Simulation summary

Task: estimate the r²SCAN+rVV10 result for the reaction Zr-O + NH3 → Zr-NH2 + H-O of one molecule with one Zr-O bond in amorphous Zr2Al2O7 (at one 2.17 Å bond picked as typical, with the attacked Zr bonded to 7 O, and the leaving O to 1 Al and 2 Zr at angles of 97° and 107° to the bond) (remark: a learned potential made the glass; other bonds change too).
Answer: zero-point vibrational energy correction for the pre-reactive complex with respect to the separated molecule and glass 0.19 eV

Q: What does r²SCAN on HSE06 geometries give for C replacing O complexed with Ta replacing Hf (CO–TaHf) in monoclinic HfO2 (P21/c, No. 14) (charge -2, spin 1/2, on the O site with 4 Hf at a mean 2.20 Å, about C1 symmetry, nucleus: Hf with 7 O at 2.05 to 2.26 Å, 3.43 Å from the atom with the most spin) (remark: hardly checked against measurements for such a metal; the isotropic part lacks core polarization)?
A: The Hf-177 isotropic HFCC is 13.1 MHz and the ¹⁷⁷Hf dipolar HFC A_dip (A∥ = A_iso + 2A_dip) is 0.33 MHz.

Task: estimate the r²SCAN+rVV10//rev-vdW-DF2 result for the reaction Rh(acac)3* → Rh(acac)2* + acac* on Al/Rh-terminated RhAl(110) (acac: acetylacetonate) (remark: the same calculation in rev-vdW-DF2 missed its lab check; the barrier may be far too high, as the path may not begin at the reactant's lowest pose; DFT didn't follow the whole path).
Answer: forward activation barrier from the adsorbed reactant 1.18 eV

Q: What does HSE06 ΔSCF on r²SCAN geometries give for an O atom (of a hydroxyl; neighbours Ga at 1.95 Å (which has 5 O), Ga at 2.06 Å (5 O), In at 2.39 Å (6 O); H at 0.973 Å; 0.97 Å from the defect) at interstitial H (charge +1; as a hydroxyl; nearest metals Ga at 2.3 Å, Ga at 2.4 Å, In at 2.8 Å, Ga at 3.0 Å and Ga at 3.0 Å) in amorphous indium gallium oxide with an atomic In:Ga ratio of 1:2 (remark: a learned potential made the glass; without the cell's charged background, about 0.2 eV higher per unit of positive charge)?
A: The ΔBE(O 1s) relative to the O mean in the defect-free film is 1.66 eV.

Task: estimate the RPBE//rev-vdW-DF2 result for the elementary step H2O* → OH* + H* over Ru(10-15) in the presence of 1.8 adsorbed PhEt molecules per nm² (1.69 nm² cell, PhEt: ethylbenzene) (remark: not checked against measurements).
Answer: ΔrE for separately adsorbed species -0.70 eV

Task: estimate the DFT-r2SCAN result for an O atom (bonded to 2 In, 1 Ga and 1 Zn; 3.82 Å from the defect) at interstitial H (charge -1; as H on metal; nearest metals In at 1.8 Å, In at 2.3 Å, In at 2.7 Å, In at 3.0 Å and Ga at 3.2 Å) in amorphous In-Ga-Zn oxide (In:Ga:Zn = 3:1:1) (remark: such values missed their lab check; a learned potential made the glass; usually not the lowest form at this charge).
Answer: ¹⁷O QCC (C_Q) 3.05 MHz and ηQ 0.82

Task: estimate the DFT-HSE06 result for substitutional Sn complexed with a Co interstitial defect (Sn_Si–Co_i) in Si-I (charge +1, spin 1, about C2v symmetry, nucleus: Si with 4 Si at 2.35 to 2.36 Å, 4.53 Å from the atom with the most spin, mean of 4 alike) (remark: the isotropic part lacks core polarization).
Answer: ²⁹Si principal hyperfine coupling constant (smallest in magnitude) -3.55 MHz, ²⁹Si A-tensor principal component of second-largest magnitude -3.70 MHz and ²⁹Si principal hyperfine coupling constant of largest magnitude -5.31 MHz

Task: estimate the rev-vdW-DF2 result for cyclo[CH2CH2CH2CH2CH2CH2CH2CH2]* on Ir(100).
Answer: adsorption zero-point energy difference, adsorbed minus free state -0.1 eV, sum of net atomic Bader charges over the adsorbate 0.12 e, ΔΦ_ads at an area of 1.19 nm² per adsorbate -0.90 eV and highest harmonic wavenumber of the adsorbate 2964 cm^-1

Q: What does DFT-r2SCAN give for an O atom (bonded to 1 Ga and 2 Zn; to 1 Ga and 3 Zn without the defect; 2.80 Å from the defect) at an O vacancy holding one H (charge +1; as H on metal; the missing O was bonded to 4 Zn; nearest metals Zn at 1.7 Å, Zn at 2.0 Å, Zn at 2.2 Å, Zn at 2.7 Å and Zn at 3.2 Å) in amorphous gallium zinc oxide with an atomic Ga:Zn ratio of 1:2 (remark: such values missed their lab check; a learned potential made the glass)?
A: The ¹⁷O QCC (C_Q) is 5.89 MHz and the ηQ is 0.71.

Task: estimate the DFT (LDA) result for tetragonal (P42/nmc) Hf0.5Zr0.5O2 with Ba on 3.12% of the cation sites and compensating vacancies on 1.56% of the O sites (clamped to the polar phase's (001) plane at +1% biaxial strain, in its own lowest orientation, one quasi-random Zr16Hf15BaO63 cell) (remark: not checked against measurements; the tetragonal cell is distorted, and is tetragonal only on average).
Answer: calculated bandgap energy (counting any defect levels) 3.93 eV

Task: estimate the r²SCAN+rVV10//rev-vdW-DF2 result for Mo(CH2CHCH2)4 on CH2CHCH2-precovered Mo(110) (2.9 CH2CHCH2/nm²) (A = 1.75 nm²) (remark: the same calculation in rev-vdW-DF2 missed its lab check on clean surfaces; the layer rearranges into a higher form than its reference, and a lower one may exist; the search may have missed a lower arrangement of the layer; it binds differently on the clean surface).
Answer: shift in adsorption energy vs. the clean surface (positive if weaker) 1.73 eV

Task: estimate the PBEsol + defect scattering theory result for a C interstitial defect complexed with a Re vacancy defect (C_i–Vac_Re) in ReAl6 (Cmcm, No. 63) (remark: not checked against measurements; only the initial slope, as a whole at.% may add far less; a host atom left its site as it relaxed; may depend on the cell's size).
Answer: Δρ0,avg/c in the dilute limit 182 μΩ cm per at.%

Task: estimate the r²SCAN+rVV10 result for gallium-doped zinc blende ZnO, 4.17% of cation sites, with vacancy compensation on 2.08% of cation sites (zero stress, one Zn45Ga2O48 special quasirandom structure (SQS)) (remark: not checked against measurements).
Answer: E − Ewz 18.6 meV per formula unit

Task: estimate the RPBE//rev-vdW-DF2 result for the reaction Al(CH3)3* → Al(CH3)2* + CH3* on Al-terminated γ-TiAl(110) precovered with 17.5 F per nm² (A = 1.37 nm²) (remark: the surface itself rearranges; the layer rearranges into a lower form than its reference; the layer has a lower arrangement that the search missed; the barrier may be too high, as the path starts above the reactants' lowest state; the search may have missed a lower arrangement of the layer; may include a further rebuilding of the surface).
Answer: ETS − E(separately adsorbed products) 2.23 eV

Task: estimate the r²SCAN+rVV10 result for one C atom on a suspended h-BN monolayer with a B-centred tetravacancy (the B and its three nearest neighbours removed) (at the saddle point for passage through the sheet) (remark: bonds of the sheet break open; the top is no saddle, but the path's highest minimum).
Answer: d⊥ from the sheet midplane 0.12 angstrom, partial charge on C (Bader) -1.48 e, μ_C (PAW sphere) 0.82 μB, nearest-neighbour C(guest)–B(sheet) separation 1.49 angstrom, largest sheet-atom displacement 0.34 angstrom and strain energy of the sheet 1.42 eV

Task: estimate the r²SCAN ΔSCF on HSE06 geometries result for a Si atom (bonded to 3 Si at 2.36 to 2.60 Å and 1 Ge at 2.41 Å; 2.1 Å from the defect's centre; 0.5 Å into the Si from the interface) at a Ge vacancy (charge -2; 0.7 Å into the Si0.5Ge0.5 from the interface) in a stack of Si0.5Ge0.5 grown pseudomorphically on Si(001) (remark: atoms' shifts narrowly missed their lab check; one small model of the interface; the frozen core made Si's shifts 12% too large in test molecules).
Answer: ΔEB(Si 2p) relative to the same atom in the defect-free system -0.76 eV

Task: estimate the DFT-r2SCAN result for Y replacing Al complexed with Zr replacing Al (YAl–ZrAl) in alpha-Al2O3 (most favourable atomic arrangement for each defect charge) (remark: not checked against measurements).
Answer: ΔV_rel (q = -1, EF = EV) 29.3 Å3 and trace of the relaxation volume tensor for q = -1, EF at the CBM 21.4 Å3

Task: estimate the binary-encounter-Bethe (BEB) theory on G0W0 levels//ωB97X-D3(BJ) result for gaseous SnCl2(C2H4) (name: dichloro(ethylene)tin) (remark: this method missed its lab check).
Answer: maximum total electron ionization cross section σ_max 17.0 Å²

Q: What does RPBE//rev-vdW-DF2 give for the reaction Rh(CH3C(O)CHC(CH2)O)(acac)2* → Rh(acac)2* + CH3C(O)CHC(CH2)O* on Rh(111) precovered with 23.5 B per nm² (1.57 nm² cell, acac: acetylacetonate) (remark: this method puts whole depositions too far uphill; the surface itself rearranges; the layer rearranges into a lower form than its reference; the layer rearranges into a higher form than its reference, and a lower one may exist; the layer has a lower arrangement that the search missed; the search may have missed a lower arrangement of the layer)?
A: The ΔrE for separately adsorbed species is -2.43 eV.

Task: estimate the RPBE-D3(0) on r²SCAN+rVV10 geometries result for one O atom on free-standing pristine monolayer 1H-WSe2 (remark: r2SCAN+rVV10 missed the one such barrier measured; the highest hop lies on one face, not in the crossing; partly strain, at r2SCAN+rVV10's lattice constant).
Answer: energy of the penetration transition state with respect to the isolated atom -0.92 eV and through-sheet TS energy relative to ½ O2 1.96 eV

Q: What does DFT-r2SCAN give for an O atom (bonded to 4 In; 2.84 Å from the defect) at interstitial H (charge +1; as a hydroxyl; nearest metals In at 2.6 Å, In at 2.6 Å, In at 2.6 Å, In at 2.8 Å and In at 3.4 Å) in amorphous indium zinc oxide with an atomic In:Zn ratio of 5:1 (remark: not checked against measurements; a learned potential made the glass; without the cell's charged background, about 0.2 eV higher per unit of positive charge; with the core hole its sign may differ)?
A: The O 1s XPS binding energy shift (initial-state approximation) referenced to the mean of all O sites in the defect-free film is -0.04 eV and the change in the atom's initial-state O 1s binding energy on introducing the defect is -0.06 eV.

Task: estimate the r²SCAN+rVV10 result for a shorted capacitor of monoclinic (P21/c) ZrO2 (001) between O-ended RuO2(100) electrodes (8 cation planes thick, clamped to the polar phase's lattice, twofold axis a along the polar phase's long axis, rutile RuO2 strained to fit the film, abrupt single-domain model) (remark: not checked against measurements; an electrode reconstructed).
Answer: OOP electric field magnitude in the film 0.0 MV/cm

Task: estimate the r²SCAN-D4//ωB97X-D3(BJ) result for the gas-phase oxidative-addition pathway from IrCl(CO)2 + CH3OH to IrH(CH3O)Cl(CO)2 (remark: the same calculation in ωB97M-V missed its lab check on activation energies).
Answer: activation enthalpy at 298 K relative to the separated reactants on the singlet surface 13.1 kJ/mol

Q: What does rev-vdW-DF2//r²SCAN+rVV10 give for NH2 on fluorine-treated anatase TiO2(001), terminal F density 4.7 nm⁻² (molecularly adsorbed at 0.78 per nm²) (remark: not checked against measurements; the real surface's reconstruction is left out)?
A: The binding energy to the surface (negative if bound) is -0.96 eV.

Task: estimate the DFT-HSE06 result for Sc on Al's site next to a vacancy of Al in wurtzite AlN (P63mc) (in its lowest form at each charge) (remark: not checked against measurements).
Answer: formation enthalpy change ΔHf of the defect (q = -1, EF = E_VBM) at -1.5% hydrostatic volumetric strain 192 meV, formation enthalpy change ΔHf of the defect (q = -1, EF = E_VBM) at +1.5% hydrostatic volumetric strain -208 meV, ΔE_form (-2% biaxial strain, (001) plane, q = -1, EF at VBM) 747 meV, ΔE_form (+2% biaxial strain, (001) plane, q = -1, EF at VBM) -906 meV, change in defect formation energy at -1% strain under uniaxial stress along [100] for charge state -1, most favorable orientation, Fermi level at the VBM 142 meV and change in defect formation energy at +1% strain under uniaxial stress along [100] for charge state -1, most favorable orientation, Fermi level at the VBM -162 meV

Task: estimate the DFT (LDA) result for wurtzite-type GaN with lithium substituted on 8.33% and silicon on 16.7% of the cation sites (unstressed, one Ga36Si8Li4N48 SQS, uniform polarity inversion across the flat-layer hexagonal state) (remark: not checked against measurements).
Answer: ferroelectric switching barrier 456.1 meV per formula unit, total energy change on polarization reversal with the dopant configuration frozen -1.3 meV per formula unit and half the switched polarization along c 141.5 μC/cm²

Task: estimate the DFT-PBEsol result for a cluster of 6 Co atoms on α-cristobalite SiO2(101) terminated by 2.4 OSi(CH3)3 and 2.4 OH groups per square nanometer (minimum-energy configuration found, non-reacted with the surface) (remark: the same calculation in r2SCAN+rVV10 missed its lab check; may include a change of the surface itself; an atom lies within the surface; a lower flat form between the capping groups may have been missed; rests on an intact structure that is metastable against reacting with the surface; a cluster changed between flat and heaped in this method; the flat form may be barely stable, or a saddle; the flat form isn't level).
Answer: ΔE per atom relative to bulk metal 2.41 eV, E_bind per atom, free-atom reference (positive = stable) 3.41 eV, reaction energy for dissociation into adsorbed fragments of 4 and 2 atoms 3.54 eV and reaction energy for dissociation into adsorbed fragments of 3 and 3 atoms 3.48 eV

Task: estimate the DFT-HSE06 result for C replacing O complexed with Mg replacing Hf (CO–MgHf) in ZrHfO4 (Pc, No. 7) (polar orthorhombic phase, Hf and Zr in alternate (001) planes, charge +1, spin 1/2, on the O site with 2 Hf and 1 Zr at a mean 2.11 Å, about C1 symmetry, nucleus: Mg with 6 O at 1.95 to 2.31 Å and 1 C at 2.23 Å, part of the defect, 2.23 Å from the atom with the most spin) (remark: this charge is never the stable one; the isotropic part lacks core polarization).
Answer: ²⁵Mg A-tensor eigenvalue closest to zero -0.14 MHz, ²⁵Mg HFC principal component Aii (middle in magnitude) 1.68 MHz and ²⁵Mg principal hyperfine coupling constant of largest magnitude 1.82 MHz

Q: What does r²SCAN ΔSCF give for an O atom (bonded to 1 Al at 1.84 Å and 3 W at 2.10 to 2.21 Å; 3.3 Å from the defect's centre; 1.3 Å outside the electrode's outer plane) at an O vacancy (1.4 Å outside the electrode's outer plane) in a stack of W(110)/a-Al2O3/W(110) stack with 6.2 extra O atoms per nm² (remark: atoms' shifts narrowly missed their lab check; one small model of the interface; the stack has a lower, rebuilt form; the oxide's binding energies are probably too high)?
A: The Fermi-level-referenced O 1s binding energy (calibrated with one measured line) is 531.45 eV.

Task: estimate the TASK on r²SCAN+rVV10 geometries result for a ferroelectric Pca2_1 Hf0.5Zr0.5O2(001) film sandwiched between Ti-terminated TiN(111) electrodes under short-circuit conditions (8 cation planes thick, ordered alloy, rock-salt TiN strained to fit the film, abrupt single-domain model, polarization counted from cubic fluorite, with 1/2 O removed and 1/2 F added for each outermost cation at its top interface, polarized away from the top interface) (remark: the same calculation in HSE06 missed its lab check; the film became distorted at an interface).
Answer: n-type SBH (polarization away from the interface) 1.13 eV, electron Schottky barrier height with polarization pointing toward the interface 0.53 eV, hole injection barrier at the electrode from which the polarization points away 4.18 eV and p-type Schottky barrier with polarisation pointing towards the interface 4.78 eV

Q: What does TASK give for As at the Ga site near the cation-terminated In0.5Ga0.5As(001) interface with Al2O3 on top (d = 6.5 Å from interface 1 on the In0.5Ga0.5As side, upper In0.5Ga0.5As (001) face with cation termination contacting Al2O3, 4×As coordination) (remark: one site in one model; shallow levels aren't counted)?
A: The thermodynamically stable charge state for EF at the In0.5Ga0.5As valence band maximum is 1 e and the favored charge state under n-type-limit conditions, EF = EC of In0.5Ga0.5As is 0.00 e.

Q: What does B2GP-PLYP-D3(BJ)//ωB97X-D3(BJ) give for gaseous CoCp(CO)(SMe2) (name: carbonyl(cyclopentadienyl)(dimethyl sulfide)cobalt) (remark: not checked against measurements; spin-contaminated)?
A: The VDE (anion optimizes to a loose complex of fragments) is 1.34 eV.